crystal  symmetry  theory  free-carrier plasma frequency [eV]  root-mean-square Fermi velocity [×10⁵ m/s]  ρ$_{0}$ × λ [×10⁻¹⁶ Ω m²]  minimum plasma frequency [eV]  ħω_p (max) [eV]  ρ$_{0λ}$ along the best axis [×10⁻¹⁶ Ω m²]
IrCo  #187  r²SCAN  6.29  5.21  7.29  5.24  6.75  7.28
AgBiCuO4  Imma  r²SCAN+U  0.60  1.72  332  0.56  0.66  246
GdBaB$_{12}$  #123  r²SCAN  3.44  7.46  32.1  2.69  3.76  26.9
MoNiRu2  P4/mmm  r²SCAN  6.00  5.70  8.47  5.67  6.16  7.91
CaIrO3  R-3c  r²SCAN  2.29  2.72  26.8  2.06  2.39  24.8
Am$_{2}$CeO$_{6}$  #164  r²SCAN  1.90  1.74  25.2  0.46  2.31  17.3
AlMgLa$_{2}$  #123  r²SCAN  2.76  3.05  23.0  2.46  3.27  17.3
ZnNi$_{4}$Y$_{2}$Ge$_{3}$  #115  r²SCAN  4.28  4.47  12.5  3.35  4.67  10.3
ScBa$_{5}$Se$_{6}$  #12  r²SCAN+rVV10  2.03  4.41  54.0  1.79  2.40  40.1
Sr3Bi4  Cmcm  r²SCAN+rVV10  1.53  3.45  77.9  1.15  1.71  65.1
BiInCa$_{2}$Sb  #11  r²SCAN+rVV10  4.10  10.6  32.0  0.53  5.18  20.2
ordered Mg$_{0.5}$Zn$_{2.5}$Rh$_{2}$  #12  r²SCAN  4.57  7.75  18.8  4.04  5.04  16.5
Zn$_{11}$Zr$_{3}$  #71  r²SCAN  3.11  3.50  19.7  2.94  3.38  17.5
RuWV  #129  r²SCAN  4.57  4.43  11.5  4.09  4.79  10.2
InAuY$_{2}$  #123  r²SCAN  4.34  5.40  15.7  4.26  4.49  13.8
La5CoSb2  Pbam  r²SCAN+rVV10  1.76  2.22  38.4  1.21  2.09  28.7
AlGa$_{2}$Zn  #123  r²SCAN  11.69  16.0  6.03  10.91  12.07  5.69
La$_{3}$P$_{2}$  #166  r²SCAN+rVV10  1.90  3.48  48.2  0.83  2.25  34.1
As$_{3}$Se$_{4}$  #12  r²SCAN+rVV10  3.09  6.08  33.8  1.64  4.04  20.7
AlCo$_{4}$Sc$_{5}$  #123  r²SCAN  2.98  3.47  22.8  0.61  3.63  15.6
AgBiO$_{5}$As  #15  r²SCAN  1.30  2.52  88.7  0.43  2.12  35.6
InAuPtPd  #47  r²SCAN  3.86  7.92  27.0  3.28  4.53  20.5
Rh$_{2}$LaSrO$_{6}$  #44  r²SCAN  1.64  1.78  35.5  1.33  1.82  31.9
Ga$_{2}$CuNi$_{2}$  #127  r²SCAN  5.33  5.74  11.2  4.94  6.03  7.07